Calculated properties

* electron-impact ion-pair formation from gas-phase MoF2Cl4 giving MoF2Cl3⁺ and Cl⁻: r²SCAN-D4//ωB97X-D3(BJ) (remark: not checked against measurements) minimum energy thermochemically required for the reaction at 0 K 7.37 eV
* gas-phase dissociative ionization e⁻ + Cu(acac)(SMe2) → Cu(acac) + Me2S⁺ + 2 e⁻, acac: acetylacetonato: ωB97M-V//ωB97X-D3(BJ) (remark: not checked against measurements) minimum energy thermochemically required for the reaction at 0 K 9.82 eV
* the gas-phase dissociative electron attachment e⁻ + YCl2(SH) → YCl(SH) + Cl⁻: B2GP-PLYP-D3(BJ)//ωB97X-D3(BJ) (remark: not checked against measurements) minimum energy thermochemically required for the reaction at 0 K 1.78 eV
* gas-phase dissociative ionization e⁻ + ZnEt(OEt) → ZnEt⁺ + OEt + 2 e⁻: ωB97M-V//ωB97X-D3(BJ) (remark: not checked against measurements; a structure keeps a stray imaginary mode) minimum energy thermochemically required for the reaction at 0 K 10.60 eV
* gas-phase DEA reaction CClBr2 + e⁻ → CBr2⁻ + Cl: B2GP-PLYP-D3(BJ)//ωB97X-D3(BJ) (remark: not checked against measurements) minimum energy thermochemically required for the reaction at 0 K 1.02 eV
* gas-phase dissociative electron attachment e⁻ + Al(nPr)Cl2 → AlCl2⁻ + nPr: PBE0-D3(BJ)//ωB97X-D3(BJ) (remark: not checked against measurements) minimum energy thermochemically required for the reaction at 0 K 0.99 eV
* gas-phase dissociative electron attachment e⁻ + SiH3(iBu) → SiH2(iBu)⁻ + H: PBE0-D3(BJ)//ωB97X-D3(BJ) (remark: not checked against measurements) minimum energy thermochemically required for the reaction at 0 K 2.57 eV
* electron-impact ion-pair formation from gas-phase MgH2 giving MgH⁺ and H⁻: r²SCAN-D4//ωB97X-D3(BJ) (remark: not checked against measurements) minimum energy thermochemically required for the reaction at 0 K 9.26 eV
* electron-impact ion-pair formation from gas-phase SnF3Cl giving SnF2Cl⁺ and F⁻: B2GP-PLYP-D3(BJ)//ωB97X-D3(BJ) (remark: not checked against measurements) minimum energy thermochemically required for the reaction at 0 K 10.72 eV
* gas-phase dissociative electron attachment e⁻ + In(iPr-fmd)2 → In(iPr-fmd) + iPr-fmd⁻, iPr-fmd: N,N'-diisopropylformamidinato: r²SCAN-D4//ωB97X-D3(BJ) (remark: not checked against measurements) minimum energy thermochemically required for the reaction at 0 K -0.34 eV
* gas-phase ion-pair formation e⁻ + AsMe2(SMe) → AsMe2⁺ + SMe⁻ + e⁻: B2GP-PLYP-D3(BJ)//ωB97X-D3(BJ) (remark: not checked against measurements) minimum energy thermochemically required for the reaction at 0 K 8.69 eV
* gas-phase dissociative ionization e⁻ + YH(OMe)2 → YH(OMe)⁺ + OCH3 + 2 e⁻: B2GP-PLYP-D3(BJ)//ωB97X-D3(BJ) (remark: not checked against measurements) minimum energy thermochemically required for the reaction at 0 K 10.69 eV
* gas-phase dissociative ionization e⁻ + Rh(NMe2) → Rh + NMe2⁺ + 2 e⁻: r²SCAN-D4//ωB97X-D3(BJ) (remark: not checked against measurements; a ground state's spin is unsure; an atom's spin-orbit lowering may be too small; the ion is taken intact, though it has a lower isomer) minimum energy thermochemically required for the reaction at 0 K 10.86 eV
* gas-phase dissociative electron attachment e⁻ + PH2(NHtBu) → PH(NHtBu)⁻ + H: CCSD(T)//ωB97X-D3(BJ) (remark: not checked against measurements) minimum energy thermochemically required for the reaction at 0 K 2.44 eV
* gas-phase DEA channel VO(NH2) + e⁻ → VO + NH2⁻: r²SCAN-D4//ωB97X-D3(BJ) (remark: not checked against measurements) minimum energy thermochemically required for the reaction at 0 K 2.64 eV
* the gas-phase dissociative electron attachment e⁻ + Ir(PF3)3 → Ir(PF3)2⁻ + PF3: PBE0-D3(BJ)//ωB97X-D3(BJ) (remark: not checked against measurements) minimum energy thermochemically required for the reaction at 0 K -0.70 eV
* the gas-phase dissociative ionization e⁻ + HSCH2CH2SH → CH2CH2SH⁺ (rearranged) + SH + 2 e⁻, parent molecule: 1,2-ethanedithiol: ωB97M-V//ωB97X-D3(BJ) (remark: not checked against measurements) minimum energy thermochemically required for the reaction at 0 K 9.79 eV
* the gas-phase dissociative ionization e⁻ + ZnEt2(PMe3) → ZnEt(PMe3) + C2H5⁺ + 2 e⁻: ωB97M-V//ωB97X-D3(BJ) (remark: not checked against measurements) minimum energy thermochemically required for the reaction at 0 K 10.86 eV
* e + ReI → Re+ + I- + e (ion-pair production, gas phase): ωB97M-V//ωB97X-D3(BJ) (remark: not checked against measurements; a ground state's spin is unsure) minimum energy thermochemically required for the reaction at 0 K 6.74 eV
* the gas-phase dissociative ionization e⁻ + BMe2(iPr) → BMe2⁺ + iPr + 2 e⁻: PBE0-D3(BJ)//ωB97X-D3(BJ) (remark: not checked against measurements) minimum energy thermochemically required for the reaction at 0 K 9.96 eV
* gas-phase dissociative electron attachment e⁻ + Me2SO2 → CH3SO2⁻ + CH3, parent molecule: dimethyl sulfone: PBE0-D3(BJ)//ωB97X-D3(BJ) (remark: not checked against measurements) minimum energy thermochemically required for the reaction at 0 K 0.65 eV
* ionizing collision of an electron with a free SiF2Br molecule producing SiFBr + F⁺ + 2e: r²SCAN-D4//ωB97X-D3(BJ) (remark: not checked against measurements) minimum energy thermochemically required for the reaction at 0 K 22.38 eV
* the gas-phase dissociative electron attachment e⁻ + CFCl2I → CFCl2 + I⁻: B2GP-PLYP-D3(BJ)//ωB97X-D3(BJ) (remark: not checked against measurements) minimum energy thermochemically required for the reaction at 0 K -1.10 eV
* the gas-phase dissociative electron attachment e⁻ + P(NH2)2 → P(NH2)⁻ + NH2: CCSD(T)//ωB97X-D3(BJ) (remark: not checked against measurements) minimum energy thermochemically required for the reaction at 0 K 2.69 eV